Computed values

SiH$_3$N(CH$_3$)$_2$/RhSi(011) (MnP-type, b < a < c setting, Si-terminated) with 12.6 Si/nm² preadsorbed, lateral cell area: 1.58 nm²; RPBE//rev-vdW-DF2 (remark: the same calculation in rev-vdW-DF2 missed its lab check on clean surfaces; the search may have missed a lower arrangement of the layer); ΔE$_{ads}$ (negative for stable adsorption) 0.33 eV
diamond cubic Si (space group Fd$\bar{3}$m), Au at a substitutional site adjacent to a Na interstitial, most stable geometry for each charge state; hybrid DFT (HSE06) (remark: the spin is unsure); defect level E(+1/0) − E$_v$, hydrostatic strain with ΔV/V₀ = -1.5% 0.278 eV; defect level E(+1/0) − E$_v$, hydrostatic strain with ΔV/V₀ = +1.5% 0.296 eV; charge transition level ε(+1/0) relative to the VBM at -2% biaxial strain in the (001) plane, most favorable defect orientation 0.240 eV; charge transition level ε(+1/0) relative to the VBM at +2% biaxial strain in the (001) plane, most favorable defect orientation 0.055 eV; CTL (+1/0) from the valence band edge at -1% strain, [110] uniaxial loading, most favourable orientation 0.224 eV; CTL (+1/0) from the valence band edge at +1% strain, [110] uniaxial loading, most favourable orientation 0.255 eV
AlCl3 adsorbed on Al/Sc-terminated Al3Sc(111) precovered with 2.5 acac per nm², 2.03 nm² cell, acac: acetylacetonate; RPBE//rev-vdW-DF2 (remark: the same calculation in rev-vdW-DF2 missed its lab check on clean surfaces; the layer rearranges into a higher form than its reference, and a lower one may exist); ΔE$_{ads}$ (negative for stable adsorption) -0.59 eV
Al(C2H5)2 adsorbed on Al/Cu-terminated η2-CuAl(001) (axes b < c < a); rev-vdW-DF2; nearest-neighbour distance from adsorbate Al to surface Al 2.61 Å; shortest Al–Cu bond length between adsorbate and surface 2.66 Å; shortest C–Al bond length between adsorbate and surface 2.21 Å; length of the longest Al-C bond within the adsorbed species 2.19 Å; C–C bond length in the adsorbate 1.53 Å
4H-SiC(0001), with one H on each top Si atom, etch step (*C)3Si• + CH3Cl(g) → (*C)3SiCl + CH3(g) (the dangling bond taking Cl from CH3Cl), 0.98 nm² cell; r²SCAN+rVV10 (remark: not checked against measurements; on the hexagonally stacked one of this polytype's two terraces); pre-reaction adsorption energy (negative = favorable) -0.19 eV; E(separated products) − E(separated reactants) -1.20 eV; energy of the adsorbed products relative to the separated reactants -1.29 eV; E$_{des}$ of the gaseous product 0.09 eV
a-In-Ga-O (cation ratio In:Ga = 2:1), Ga atom (bonded to 5 O; 3.07 Å from the defect) at an O vacancy with one H 2.8 Å away (charge -1; as H on metal; the missing O was bonded to 2 In and 2 Ga; the metals nearest to the vacant site are In at 1.8 Å, Ga at 1.9 Å, In at 2.2 Å, Ga at 2.5 Å and Ga at 3.6 Å); DFT (r2SCAN) (remark: not checked against measurements; a learned potential made the glass; metals trap two of the electrons, and in HSE06 such forms are almost never as stable as charge +1; includes a lasting rearrangement of the glass; without the cell's charged background, about 0.2 eV higher per unit of positive charge; with the core hole its sign may differ); Ga 1s XPS binding energy shift (initial-state approximation) referenced to the mean of all Ga sites in the defect-free film -0.32 eV; Ga 1s binding energy shift in the initial-state approximation, relative to the same atom without the defect 0.11 eV
MgZnO$_2$ (Pmc21) with Nb replacing 12.5% of the Mg atoms, i.e. 2.6×10²¹ Nb atoms per cm³, atomically ordered alloy, neutral dopants on a regular lattice, r2SCAN cell of the dopant-free crystal, SOC off; TASK on r²SCAN geometries (remark: not checked against measurements); M$_{rms}$·V$_{cell}$ for dopant scattering of electrons (q = 0.96 Å⁻¹, states 1.88 eV from E$_c$) 29 eV Å³
reaction Cu(P(CH3)3)Cp(g) + 1/2 HCOOH(g) → Cu(s) + CpH(g) + P(CH3)3(g) + 1/2 CO2(g); optB88-vdW//rev-vdW-DF2 (remark: this method missed its lab check, putting depositions too far uphill); ZPE-uncorrected reaction energy (electronic energies only) -0.40 eV; reaction free energy ΔG(T = 200 °C, p$_i$ = 1 bar for each gas) -1.06 eV; reaction free energy ΔG(T = 300 °C, p$_i$ = 1 bar for each gas) -1.18 eV; reaction free energy ΔG(T = 400 °C, p$_i$ = 1 bar for each gas) -1.30 eV